Simulation summary

Formula	Symmetry	Theory	Result
orthorhombic Cs2Bi2MnS5	Pnma, #62	r2SCAN+rVV10	spin polarisation of a current along its best direction 0.0 %; largest altermagnetic splitting 0.00 eV; mean altermagnetic splitting 0.000 eV; lead of the best altermagnetic order over the best other -56.8 meV per magnetic atom
tetragonal RbV2Se2F	P4/mmm, #123	r²SCAN	spin polarisation of a current along its best direction 0.0 %; largest altermagnetic splitting 0.00 eV; mean altermagnetic splitting 0.000 eV; lead of the best altermagnetic order over the best other -0.5 meV per magnetic atom
orthorhombic TiFeAl	Ama2, #40	r²SCAN	spin polarisation of a current along its best direction 0.0 %; largest altermagnetic splitting 0.00 eV; mean altermagnetic splitting 0.000 eV; lead of the best altermagnetic order over the best other -22.3 meV per magnetic atom
CsMnCl3	R-3m	r2SCAN+U	spin polarisation of a current along its best direction 0.0 %; largest altermagnetic splitting 0.00 eV; mean altermagnetic splitting 0.000 eV
monoclinic V2F5	C2/c, #15	r2SCAN+U+rVV10	spin polarisation of a current along its best direction 0.0 %; largest altermagnetic splitting 0.00 eV; mean altermagnetic splitting 0.000 eV; lead of the best altermagnetic order over the best other -66.5 meV per magnetic atom
tetragonal Rb2MnCl5	P4/mmm, #123	r2SCAN+U+rVV10	spin polarisation of a current along its best direction 0.0 %; largest altermagnetic splitting 0.00 eV; mean altermagnetic splitting 0.000 eV
monoclinic Mo2O5	P21/m, #11	r2SCAN+U	spin polarisation of a current along its best direction 0.0 %; largest altermagnetic splitting 0.00 eV; mean altermagnetic splitting 0.000 eV
tetragonal RbBiCu2F8	I422, #97	r²SCAN	spin polarisation of a current along its best direction 0.0 %; largest altermagnetic splitting 0.00 eV; mean altermagnetic splitting 0.000 eV; lead of the best altermagnetic order over the best other -1.9 meV per magnetic atom
orthorhombic CuMnVO4	Cmcm, #63	r2SCAN+rVV10	spin polarisation of a current along its best direction 0.0 %; largest altermagnetic splitting 0.00 eV; mean altermagnetic splitting 0.000 eV; lead of the best altermagnetic order over the best other -5.3 meV per magnetic atom
SrCuCrS3	Cmcm	r²SCAN	spin polarisation of a current along its best direction 0.0 %; largest altermagnetic splitting 0.00 eV; mean altermagnetic splitting 0.000 eV; lead of the best altermagnetic order over the best other -20.6 meV per magnetic atom
Fe2VO5	C2/c	r2SCAN+U	spin polarisation of a current along its best direction 0.0 %; largest altermagnetic splitting 0.00 eV; mean altermagnetic splitting 0.000 eV; lead of the best altermagnetic order over the best other -11.9 meV per magnetic atom
tetragonal V2ReO6	P42/mnm, #136	r²SCAN	spin polarisation of a current along its best direction 0.0 %; largest altermagnetic splitting 0.00 eV; mean altermagnetic splitting 0.000 eV; lead of the best altermagnetic order over the best other -35.1 meV per magnetic atom
hexagonal CuVO2	P63/mmc, #194	r²SCAN	spin polarisation of a current along its best direction 0.0 %; largest altermagnetic splitting 0.00 eV; mean altermagnetic splitting 0.000 eV; lead of the best altermagnetic order over the best other -51.2 meV per magnetic atom
monoclinic KMo2Cl7	C2, #5	r²SCAN	spin polarisation of a current along its best direction 0.0 %; largest altermagnetic splitting 0.00 eV; mean altermagnetic splitting 0.000 eV; lead of the best altermagnetic order over the best other -2.3 meV per magnetic atom
triclinic NbVF6	P-1, #2	r2SCAN+U	spin polarisation of a current along its best direction 0.0 %; largest altermagnetic splitting 0.00 eV; mean altermagnetic splitting 0.000 eV
NaMnCl4	P21/c	r2SCAN+U	spin polarisation of a current along its best direction 0.0 %; largest altermagnetic splitting 0.00 eV; mean altermagnetic splitting 0.000 eV; lead of the best altermagnetic order over the best other -32.2 meV per magnetic atom
ZnCo(PO4)(OH)	P-1	r2SCAN+U	spin polarisation of a current along its best direction 0.0 %; largest altermagnetic splitting 0.00 eV; mean altermagnetic splitting 0.000 eV
orthorhombic Sc3Fe2Si3	Cmcm, #63	r²SCAN	spin polarisation of a current along its best direction 0.0 %; largest altermagnetic splitting 0.00 eV; mean altermagnetic splitting 0.000 eV; lead of the best altermagnetic order over the best other -32.8 meV per magnetic atom
monoclinic NaCuFeF6	Pc, #7	r2SCAN+U	spin polarisation of a current along its best direction 0.0 %; largest altermagnetic splitting 0.00 eV; mean altermagnetic splitting 0.000 eV; lead of the best altermagnetic order over the best other -1.8 meV per magnetic atom
Ca2CrOsO6	P21/c	r²SCAN	spin polarisation of a current along its best direction 0.0 %; largest altermagnetic splitting 0.00 eV; mean altermagnetic splitting 0.000 eV; lead of the best altermagnetic order over the best other -34.9 meV per magnetic atom
hexagonal NbI3	P63/mcm, #193	r2SCAN+rVV10	spin polarisation of a current along its best direction 0.0 %; largest altermagnetic splitting 0.00 eV; mean altermagnetic splitting 0.000 eV; lead of the best altermagnetic order over the best other -32.4 meV per magnetic atom
monoclinic MgFeO2	C2/c, #15	r2SCAN+U	spin polarisation of a current along its best direction 0.0 %; largest altermagnetic splitting 0.00 eV; mean altermagnetic splitting 0.000 eV; lead of the best altermagnetic order over the best other -5.4 meV per magnetic atom
Rb3FeO3	C2/m	r²SCAN	spin polarisation of a current along its best direction 0.0 %; largest altermagnetic splitting 0.00 eV; mean altermagnetic splitting 0.000 eV
tetragonal Cs2IrCl6	I4/mmm, #139	r2SCAN+rVV10	spin polarisation of a current along its best direction 0.0 %; largest altermagnetic splitting 0.00 eV; mean altermagnetic splitting 0.000 eV